crystal, symmetry, theory, remark, formation energy from the elements [eV atom⁻¹]
VMoSe3Te, P3m1, PBE+D3(BJ), -, -0.57
Sr₄SbNbS₈, #12, GGA-PBE, -, -1.37
NbSi2C3, P3m1, GGA-PBEsol, -, 0.04
In₃GaSe₄, #121, GGA-PBE, doubtful: it includes the strain energy of another functional's geometry, -0.45
In₃GaP₄, #160, r²SCAN, -, -0.38
MgIn2TiO6, P4/mmm, MACE-MPA-0 (machine-learned potential), -, -1.84
CuF, #186, r²SCAN, -, -1.10
HfFeH2, Cmmm, DFT-LDA, doubtful: it includes the strain energy of another functional's geometry, -0.42
Cd₃Be₃S₄Se₂, #156, GGA-PBE, -, -0.65
SnGe₃S₂Se₂, #44, MACE-MPA-0 (machine-learned potential), -, -0.26
LaZn₂Si₂, #44, PET-MAD-S 1.6 (machine-learned potential), -, -0.44
rock-salt GeC, -, DFT-LDA, -, 1.29
TaNbCN, #25, MACE-MPA-0 (machine-learned potential), -, -0.64
TiSiO₄, #5, r²SCAN, -, -3.08
Mg3ZnS4, Cmmm, GGA-PBE, -, -1.20
PdAuAgSn, #166, GGA-PBE, -, -0.17